Calculated properties

Within r²SCAN, the (10-10) Ba3Sc2WO9 surface (space group P-3m1) (terminated by half a plane of O, with BaSc beneath) is found to have an outer atoms move out from slab middle (O) of 0.33 Å.
Within r²SCAN, the (010) CaTiN2 surface (space group Pmmn) (CaTiN2-terminated, with CaTiN2 beneath) is found to have an outer atoms move out from slab middle (Ca) of -0.30 Å and an outer atoms move out from slab middle (Ti) of -0.07 Å.
the (010) Y2NiAlO6 surface (space group P21/c) (O-terminated, with O and Y beneath) was studied in r2SCAN+U, where its outer atoms move out from slab middle (O) equals -0.18 Å.
The (001) face of SCBO (SrCu2(BO3)2) (space group I-42m) (terminated by half a plane of Sr, with CuO beneath) was studied in r²SCAN, where its outer atoms move out from slab middle (Sr) equals -0.23 Å.
Within r2SCAN+rVV10, the (001) Ca4Bi2O surface (space group I4/mmm) (Ca-terminated, with Bi beneath) is found to have an outer atoms move out from slab middle (Ca) of -0.10 Å.
Within r²SCAN, the (100) SrCa2In2Ge surface (space group Cmcm) (SrCa2In2Ge-terminated, with SrCa2In2Ge beneath) is found to have an outer atoms move out from slab middle (Sr) of 0.10 Å, an outer atoms move out from slab middle (Ca) of -0.27 Å, an outer atoms move out from slab middle (In) of 0.09 Å and an outer atoms move out from slab middle (Ge) of -0.21 Å.
Within r²SCAN, the (102) surface of BaLa2CoS5 (space group I4/mcm) (ending in La over S) is found to have an outer atoms move out from slab middle (La) of -0.31 Å.
Within r²SCAN, the (001) YPd2Si2 surface (space group I4/mmm) (terminated by half a plane of Y, with Si beneath) is found to have an outer atoms move out from slab middle (Y) of -0.33 Å.
Within r²SCAN, the (101) Zr2Te surface (space group Pnma) (Zr-terminated, with Zr and 2 Te beneath) is found to have an outer atoms move out from slab middle (Zr) of -0.35 Å.
Within r²SCAN, the (10-10) stillwellite-type BaBAsO5 surface (O-terminated, with O and BaAs beneath) is found to have an outer atoms move out from slab middle (O) of -0.12 Å.
The (010) face of strontium diselenite (SrSe2O5) (space group P-1) (O-terminated, with O and O beneath) was studied in r²SCAN, where its outer atoms move out from slab middle (O) equals 0.13 Å.
the (001) SrCaSi surface (space group Pnma) (Sr-terminated, with Si beneath) was studied in r²SCAN, where its outer atoms move out from slab middle (Sr) equals -0.06 Å.
Within r²SCAN, the (101) Ni3Pt surface (space group I4/mmm) (terminated by half a plane of Ni, with Ni and Pt beneath) is found to have an outer atoms move out from slab middle (Ni) of -0.24 Å.
The (100) surface of Y2Pt (space group Pnma) (ending in Y over Y and Pt) was studied in r²SCAN, where its outer atoms move out from slab middle (Y) equals -0.36 Å.
Within r²SCAN, the (201) face of strontium hexafluorozirconate (SrZrF6) (space group Cmme) (terminated by 2 F, with 2 F and 2 F beneath) is found to have an outer atoms move out from slab middle (F) of -0.02 Å.
Within r2SCAN+rVV10, the (001) surface of BiCuS2 (space group Pnma) (ending in S over Cu) is found to have an outer atoms move out from slab middle (S) of 0.14 Å.
Within r2SCAN+rVV10, the (001) TlCuSe surface (space group P4/nmm) (Tl-terminated, with Se beneath) is found to have an outer atoms move out from slab middle (Tl) of -0.01 Å.
Within r2SCAN+U, the (11-20) surface of Rb2Nb6VCl18 (space group R-3) (ending in half a plane of Cl over 2 Cl, Cl, Nb, half a plane of Cl and NbCl) is found to have an outer atoms move out from slab middle (Cl) of 0.04 Å.
Within r²SCAN, the (010) surface of Sr3AuSn3 (space group C2/m) (ending in Sr3AuSn3 over Sr3AuSn3) is found to have an outer atoms move out from slab middle (Sn) of 0.05 Å and an outer atoms move out from slab middle (Au) of -0.38 Å.
Within r²SCAN, the (10-1) Sc6N5 surface (space group C2/m) (Sc-terminated, with Sc4N5 beneath) is found to have an outer atoms move out from slab middle (Sc) of -0.04 Å.
Within r²SCAN, the (100) TiWCu surface (space group P4/nmm) (TiWCu-terminated, with TiWCu beneath) is found to have an outer atoms move out from slab middle (Ti) of -0.06 Å, an outer atoms move out from slab middle (W) of -0.13 Å and an outer atoms move out from slab middle (Cu) of -0.09 Å.
Within r2SCAN+rVV10, the (110) surface of Ba(OH)2·H2O (space group Pmc21) (ending in H (out of OH) over O (out of OH), OH and BaH) is found to have an outer atoms move out from slab middle (H) of -0.12 Å.
Within r²SCAN, the (010) Cs3Yb(SO4)3 surface (space group Cc) (CsO-terminated, with Cs beneath) is found to have an outer atoms move out from slab middle (O) of -0.08 Å and an outer atoms move out from slab middle (Cs) of -0.38 Å.
Within r2SCAN+U, the (10-1) face of iron(II) oxide (FeO) (space group C2/c) (FeO-terminated, with FeO beneath) is found to have an outer atoms move out from slab middle (O) of 0.00 Å and an outer atoms move out from slab middle (Fe) of -0.03 Å.